Calculated properties

DFT-r2SCAN predicts that V_Si^0 (site 3 of 4) in SnSi4C5 (space group Cm) (30-atom cell) has a calculated widest DOS gap near the Fermi level E_F of 0.249 eV and a calculated energy gap between occupied and unoccupied states of 0.000 eV.
DFT-PBE gives Cs2SnICl5 (space group I4mm) an enthalpy of formation of -1.46 eV per atom.